We ran r2SCAN+rVV10//rev-vdW-DF2 on the elementary step MoF$_{6}$* → MoF$_{5}$* + F* on H-covered Mo(110) with 10.7 preadsorbed H atoms per nm² (1.12 nm² cell) (remark: the same calculation in rev-vdW-DF2 missed its lab check on clean surfaces' barriers; the barrier may be too low, as DFT didn't follow the whole path; no saddle was found on the path; it binds differently on the clean surface; the clean surface's value is doubtful) and found that its adsorbate-induced change in the proposed pathway's maximum energy with respect to the clean surface (gas reference) is 0.08 eV.
We ran r2SCAN+rVV10//rev-vdW-DF2 on the splitting of adsorbed AlI$_{3}$ into adsorbed AlI$_{2}$ and one iodine adatom on the Al-terminated (001) face of theta-phase CuAl$_{2}$ precovered with copper at an areal density of 21.9 atoms/nm² (1.46 nm² cell) (remark: the same calculation in rev-vdW-DF2 missed its lab check on clean surfaces' barriers; the layer has a lower arrangement that the search missed; the surface itself rearranges; the layer rearranges into a lower form than its reference; the layer is metastable; no saddle was found on the path; a reactant or product has no intact minimum; the clean surface's value is doubtful; further bonds break past the saddle) and found that its adsorbate-induced change in the proposed pathway's maximum energy with respect to the clean surface (gas reference) is -1.96 eV.
When the reaction RhCp(CO)2* + H* → Rh(CO)2* + CpH* on Rh(111) precovered with 12.7 H per nm² (1.57 nm² cell) is calculated with rev-vdW-DF2 (remark: this method missed its lab check on clean surfaces' barriers; the barrier may be too high, as the path starts above the reactants' lowest state; the clean surface's value is doubtful; no saddle was found on the path; the clean surface's cell may differ in width), the adsorbate-induced change in the proposed pathway's maximum energy with respect to the clean surface (gas reference) is 2.66 eV.
When RuO$_{4}$* → RuO$_{3}$* + O* on Ru(0001) precovered with 5.9 O/nm² (1.02 nm² cell) is calculated with RPBE//rev-vdW-DF2 (remark: no saddle was found on the path; the clean surface's value is doubtful; the top lies below the separated reactants or products), the adsorbate-induced change in the proposed pathway's maximum energy with respect to the clean surface (gas reference) is 1.15 eV.